Relaxed structures from a DFT study of a free-standing (110) film of 12 cation layers cut from tetragonal (P42/nmc) HfO2; indexed on a 3.6 × 3.6 × 5.2 Å cell, bare

They can include metastable forms, forms that only their symmetry keeps from distorting, and reference structures, such as a clean host or a free molecule. Many lattices were held, and may come from another functional. Learned potentials proposed many of the starting structures, and made any amorphous part.

A film (24 Hf and 48 O atoms), relaxed in r2SCAN+rVV10:
72
Lattice="5.0421 0 0 0 5.1571 0 0 0 44.4" pbc="T T F"
O 1.477 4.814 6.998
O 4.022 2.078 7.2
Hf 0.24 3.548 7.894
Hf 2.73 0.845 8.098
O 1.459 2.265 8.737
O 3.827 4.446 9.009
O 1.284 4.704 9.583
O 3.658 1.703 9.89
Hf 2.389 3.221 10.478
Hf 4.9 0.406 10.811
O 1.18 1.895 11.426
O 3.824 4.023 11.747
O 1.298 4.353 12.145
O 3.988 1.317 12.511
Hf 0.256 2.796 13.119
Hf 2.742 0.006 13.448
O 1.337 1.434 14.242
O 3.876 3.648 14.394
O 1.386 3.955 14.675
O 3.677 0.999 15.035
Hf 0.076 5.008 15.84
Hf 2.527 2.51 15.872
O 1.202 1.101 16.956
O 3.724 4.101 17.017
O 1.232 3.653 17.182
O 3.585 1.606 17.436
Hf 2.484 0.028 18.391
Hf 5.002 2.633 18.425
O 1.195 1.515 19.593
O 3.678 3.634 19.617
O 1.172 4.128 19.663
O 3.653 1 19.824
Hf 2.46 2.551 20.912
Hf 4.987 5.129 20.963
O 1.159 3.589 22.137
O 1.178 1.052 22.192
O 3.7 4.108 22.208
O 3.679 1.57 22.265
Hf 2.464 0.029 23.438
Hf 4.979 2.609 23.488
O 1.129 4.16 24.578
O 3.689 1.032 24.738
O 1.153 1.525 24.783
O 3.712 3.644 24.806
Hf 2.476 2.528 25.975
Hf 5 5.132 26.009
O 1.056 3.552 26.965
O 3.745 1.507 27.219
O 1.196 1.058 27.384
O 3.715 4.061 27.442
Hf 5.039 2.651 28.527
Hf 2.589 0.151 28.562
O 1.141 4.167 29.364
O 3.895 1.211 29.726
O 1.343 1.517 30.006
O 3.841 3.733 30.156
Hf 0.208 0.001 30.952
Hf 2.764 2.368 31.281
O 1.453 3.847 31.888
O 3.806 0.813 32.255
O 1.289 1.142 32.653
O 3.687 3.27 32.973
Hf 2.364 4.758 33.589
Hf 4.895 1.944 33.922
O 1.121 3.463 34.51
O 3.789 0.462 34.818
O 1.289 0.72 35.391
O 3.964 2.901 35.662
Hf 0.192 4.321 36.303
Hf 2.744 1.619 36.506
O 1.484 3.089 37.2
O 3.981 0.353 37.402

A film (24 Hf and 48 O atoms), relaxed in r2SCAN+rVV10:
72
Lattice="5.0421 0 0 0 5.1571 0 0 0 44.3" pbc="T T F"
O 1.549 4.616 7.024
O 4.093 1.881 7.224
Hf 0.311 3.35 7.92
Hf 2.802 0.648 8.123
O 1.529 2.067 8.764
O 3.899 4.251 9.034
O 1.356 4.506 9.61
O 3.731 1.508 9.914
Hf 2.46 3.023 10.505
Hf 4.971 0.21 10.837
O 1.251 1.698 11.455
O 3.894 3.828 11.773
O 1.368 4.156 12.173
O 4.057 1.122 12.535
Hf 0.325 2.601 13.147
Hf 2.812 4.969 13.474
O 1.406 1.241 14.27
O 3.944 3.452 14.42
O 1.454 3.762 14.704
O 3.748 0.804 15.058
Hf 2.6 2.318 15.897
Hf 0.147 4.818 15.869
O 1.28 0.904 16.986
O 3.797 3.906 17.042
O 1.306 3.458 17.215
O 3.666 1.412 17.451
Hf 2.565 4.991 18.416
Hf 0.037 2.43 18.456
O 1.29 1.326 19.623
O 3.766 3.448 19.642
O 1.263 3.935 19.704
O 3.757 0.814 19.827
Hf 2.551 2.368 20.936
Hf 0.033 4.95 20.991
O 1.283 0.86 22.224
O 1.275 3.405 22.193
O 3.806 3.914 22.234
O 3.796 1.379 22.253
Hf 0.034 2.398 23.513
Hf 2.56 4.98 23.464
O 3.832 0.841 24.697
O 1.272 3.944 24.669
O 1.277 1.333 24.815
O 3.836 3.456 24.823
Hf 2.564 2.384 25.995
Hf 0.041 4.967 26.035
O 3.855 1.321 27.145
O 1.277 3.461 27.138
O 1.27 0.904 27.42
O 3.866 3.874 27.428
Hf 2.565 4.967 28.548
Hf 0.045 2.388 28.551
O 3.861 0.955 29.609
O 1.294 3.802 29.618
O 1.274 1.217 30.037
O 3.87 3.534 30.046
Hf 2.558 2.393 31.132
Hf 0.043 4.972 31.067
O 3.785 1.078 32.109
O 1.242 3.606 32.112
O 1.231 1.039 32.671
O 3.761 3.674 32.688
Hf 0.015 2.357 33.643
Hf 2.532 4.945 33.675
O 3.562 1.308 34.597
O 1.045 3.868 34.595
O 0.866 1.513 35.485
O 3.375 4.111 35.51
Hf 4.464 0.419 36.38
Hf 1.938 2.99 36.376
O 3.246 1.68 37.276
O 0.72 4.252 37.273
